DFT results

Crystal & Space group & System & Functional & Remark & Integrated p spin density inside the atomic PAW sphere [electrons] \\
\hline
theta-Al2O3 & C2/m & F on O's site next to a vacancy of O, charge 0, spin 1/2, on the O site with 3 Al at a mean 1.83 Å and the O site with 3 Al at a mean 1.79 Å, about C1 symmetry, nucleus: O with 4 Al at 1.84 to 2.00 Å, 3.21 Å from the atom with the most spin & HSE06 hybrid DFT & - & 0.014 \\
ZrSiO4 & I41/amd & P on Si's site, charge -2, spin 1/2, about C1 symmetry, nucleus: O with 1 Si at 1.67 Å and 2 Zr at 2.12 to 2.14 Å, 2.72 Å from the atom with the most spin & HSE06 hybrid DFT & this charge is never the stable one & 0.006 \\
monoclinic gallium(III) oxide & - & Zn substituting for Ga complexed with Fe substituting for Ga, charge 0, spin 2, on the Ga site with 4 O at a mean 1.84 Å and the Ga site with 6 O at a mean 2.00 Å, about C1 symmetry, nucleus: O with 3 Ga at 1.86 to 2.06 Å and 1 Fe at 2.13 Å, 2.13 Å from the atom with the most spin & HSE06 hybrid DFT & - & 0.048 \\
monoclinic hafnia & P21/c & N interstitial complexed with Zr substituting for Hf, charge +2, spin 1/2, about C1 symmetry, nucleus: O with 1 N at 1.36 Å and 3 Hf at 2.24 to 2.43 Å, 1.36 Å from the atom with the most spin & HSE06 hybrid DFT & - & 0.082 \\
hexagonal gallium(III) nitride & - & Mn substituting for Ga complexed with Mg substituting for Ga, charge 0, spin 3/2, about Cs symmetry, nucleus: N with 1 Mn at 1.81 Å, 2 Ga at 1.97 to 1.98 Å and 1 Mg at 2.12 Å, 1.81 Å from the atom with the most spin & HSE06 hybrid DFT & - & -0.092 \\
low quartz (silicon dioxide) & - & Li interstitial complexed with Mg substituting for Si, charge 0, spin 1/2, about C1 symmetry, nucleus: O with 1 Si at 1.67 Å and 1 Mg at 1.99 Å, with the most spin & HSE06 hybrid DFT & - & 0.692 \\
beta-silicon nitride & - & N vacancy complexed with Hf substituting for Si, charge 0, spin 1/2, on the N site with 3 Si at a mean 1.73 Å, about Cs symmetry, nucleus: N with 3 Si at 1.72 to 1.73 Å, 3.82 Å from the atom with the most spin, mean of 2 alike & HSE06 hybrid DFT & - & 0.009 \\
tetragonal germania & - & Ge vacancy complexed with Si substituting for Ge, charge -2, spin 1, about C1 symmetry, nucleus: O with 3 Ge at 1.88 to 1.93 Å, 2.48 Å from the atom with the most spin & HSE06 hybrid DFT & - & 0.060 \\
rutile stannic oxide & P42/mnm & Cr substituting for Sn, charge -1, spin 3/2, about D2h symmetry, nucleus: O with 1 Cr at 2.02 Å and 2 Sn at 2.04 Å, 2.02 Å from the atom with the most spin, mean of 2 alike & HSE06 hybrid DFT & - & -0.005 \\
monoclinic ZrO2 & P21/c & Pt on Zr's site, charge +2, spin 1, about C1 symmetry, nucleus: O with 1 Pt at 1.98 Å and 3 Zr at 2.24 to 2.45 Å, 2.94 Å from the atom with the most spin & HSE06 hybrid DFT & a lower, rearranged state exists & 0.110 \\
HfZrO4 (HZO) & Pc & Ta substituting for Hf, polar orthorhombic phase, Hf and Zr in alternate (001) planes, charge -2, spin 1/2, about C1 symmetry, nucleus: O with 2 Hf at 2.13 to 2.26 Å and 2 Zr at 2.15 to 2.25 Å, 3.7 Å from the atom with the most spin & HSE06 hybrid DFT & this charge is never the stable one & 0.005 \\
zircon-type hafnium orthosilicate & - & H interstitial complexed with La substituting for Hf, charge -1, spin 1/2, about C1 symmetry, nucleus: O with 1 Si at 1.64 Å and 2 Hf at 2.12 to 2.20 Å, 2.14 Å from the atom with the most spin & HSE06 hybrid DFT & this charge is never the stable one & 0.037 \\
w-aluminum nitride & - & Mg substituting for Al complexed with Li substituting for Al, charge -1, spin 1, about Cs symmetry, nucleus: N with 3 Al at 1.90 to 1.91 Å and 1 Li at 2.23 Å, 3.48 Å from the atom with the most spin & HSE06 hybrid DFT & - & 0.496 \\
C-type yttria & - & Al substituting for Y complexed with Al substituting for Y, charge +1, spin 1/2, on the Y site with 6 O at a mean 2.28 Å and the Y site with 6 O at a mean 2.28 Å, about C1 symmetry, nucleus: O with 1 Al at 1.97 Å and 2 Y at 2.50 to 2.52 Å, with the most spin & HSE06 hybrid DFT & a lower, rearranged state exists & 0.671 \\
periclase (magnesia) & - & Na substituting for Mg, charge 0, spin 1/2, about Cs symmetry, nucleus: O with 6 Mg at 2.09 to 2.13 Å, 2.9 Å from the atom with the most spin, mean of 2 alike & HSE06 hybrid DFT & HSE06, which gave the structure, may spread the hole too far; its structure isn't quite that of the measured centre & 0.038 \\
cubic indium(III) oxide & - & F interstitial complexed with Hf substituting for In, charge +1, spin 1/2, on the In site with 6 O at a mean 2.19 Å, about C1 symmetry, nucleus: O with 4 In at 2.13 to 2.23 Å, 2.62 Å from the atom with the most spin & HSE06 hybrid DFT & a lower, rearranged state exists & 0.062 \\